When ZnMn4S8 in #166 is calculated with r2SCAN, the total magnetic moment per atom is 0.33 μB/atom. When FeSc2SnO6 in #1 is calculated with r²SCAN+U, the total magnetic moment per atom is 0.00 μB/atom. When CsCuPaSe3 in #63 is calculated with r²SCAN+rVV10, the total magnetic moment per atom is 0.00 μB/atom. When LaMnInS3 in #62 is calculated with r2SCAN, the total magnetic moment per atom is 0.00 μB/atom. When Co2Te2BrCl in Pmm2 is calculated with r²SCAN+rVV10, the total magnetic moment per atom is 0.00 μB/atom. When Na3ScPu2S6 in C2/m is calculated with r2SCAN, the total magnetic moment per atom is 0.00 μB/atom. We ran r2SCAN on HfCrZn4 in F-43m and found that its total magnetic moment per atom is 0.33 μB/atom. When Ag2Cu3F8 in #2 is calculated with r²SCAN+U, the total magnetic moment per atom is 0.23 μB/atom. We ran r2SCAN on FrReF6 in #166 and found that its total magnetic moment per atom is 0.25 μB/atom. We ran r²SCAN+U on Cs2UI6 in Fm-3m and found that its total magnetic moment per atom is 0.00 μB/atom. When NaZnMoF6 in #163 is calculated with r²SCAN+U, the total magnetic moment per atom is 0.00 μB/atom. We ran r²SCAN+rVV10 on C15H13Cl2CoN5S in #2 and found that its total magnetic moment per atom is 0.00 μB/atom. We ran r²SCAN+U on Sr4Fe3WO12 in P4/mmm and found that its total magnetic moment per atom is 0.20 μB/atom. We ran r2SCAN on Gd2TiMoO8 in I-4 and found that its total magnetic moment per atom is 0.00 μB/atom. When Li2HgZnF8 in #12 is calculated with r2SCAN, the total magnetic moment per atom is 0.11 μB/atom. We ran r2SCAN on Fe3Pd12Zn in #123 and found that its total magnetic moment per atom is 0.86 μB/atom. When RbK2AgBr5 in #36 is calculated with r²SCAN+rVV10, the total magnetic moment per atom is 0.00 μB/atom. When Cs2VAs2 in #72 is calculated with r²SCAN+rVV10, the total magnetic moment per atom is 0.00 μB/atom. We ran r²SCAN+rVV10 on K2FeSe2 in Ibam and found that its total magnetic moment per atom is 0.00 μB/atom. When CsGaUI6 in #163 is calculated with r²SCAN+U, the total magnetic moment per atom is 0.00 μB/atom. When Mn5Pd6Cu in #71 is calculated with r2SCAN, the total magnetic moment per atom is 0.00 μB/atom. When Sc11Mg9Rh4 in #65 is calculated with r2SCAN, the total magnetic moment per atom is 0.04 μB/atom. We ran r²SCAN+U+rVV10 on Cs2LiTiCl6 in #71 and found that its total magnetic moment per atom is 0.10 μB/atom. When Sr4CaMn2O6S2 in P-4m2 is calculated with r2SCAN, the total magnetic moment per atom is 0.53 μB/atom.